DFT results

At the DFT-r2SCAN level, Nb substituting for vanadium (14-fold site) in B₂SiV₅ T2 phase (10% Nb-doped) shows a lattice constant a of 5.837 Å, a lattice constant c of 10.77 Å, a mean distance from the doped site to its 14 nearest neighbours of 2.579 Å and a change in volume per atom of 3.410 %.

At the DFT-PBE level, tetragonal Co₂Fe₃Pt (P4/mmm, tetragonal) (remark: without LO-TO splitting) shows a top optical phonon of 264 cm⁻¹.

According to RPBE, the (112̄0) surface plane of rhombohedral AgAlAu (R3m, rhombohedral) (5.9 Å thick film) has a density of states within about 0.2 eV of the Fermi level of 0.310 states/eV per atom.

According to DFT-PBE, a neutral interstitial Li atom in tetragonal CGeSi₁₄ (P4̄m2, tetragonal) (vs. pure elements, 32 atoms/cell) (remark: doubtful: it includes the strain energy of another functional's geometry) has a defect formation energy of 0.43 eV.

At the DFT-PBEsol level, a neutral interstitial O atom in orthorhombic N₄NbZr₃ (Cmmm, orthorhombic) (vs. pure elements, 32 atoms/cell) shows a defect formation energy of 0.05 eV.

At the HSEsol level, monoclinic Ge₃SSeTe (Cm, monoclinic) shows a calculated smallest direct gap of 0.264 eV.

At the DFT-r2SCAN level, the (112̄0) surface plane of eta-Hf₃N₂ (R3̄m, rhombohedral) (8.0 Å thick film) shows a calculated band gap of 0.00 eV.

At the MACE-MPA-0+D3(BJ) (machine-learned potential) level, GeNiTi half-Heusler shows a volume of 14.6 Å³ per atom.

At the PBE+D3(BJ) level, cubic Cd₄OS₃ (P4̄3m, cubic) shows a longitudinal speed of sound in a polycrystal of 4.008 km/s, a transverse speed of sound in a polycrystal of 1.523 km/s and an elastic Debye temperature of 181.3 K.

At the PBE+D3(BJ) level, the neutral O vacancy (site 3 of 3) in trigonal Cd₅O₆Zn (P3̄m1, trigonal) (vs. pure elements, 36 atoms/cell) (remark: doubtful: it includes the strain energy of another functional's geometry) shows a defect formation energy of 3.04 eV.

At the DFT-PBE level, cubic Co₂CrSi (Fm3̄m, cubic) shows a net moment of 1.00 μB per atom.

At the PBE+D3(BJ) level, monoclinic MoReS₄ (Cm, monoclinic) shows a volume of 17.0 Å³ per atom.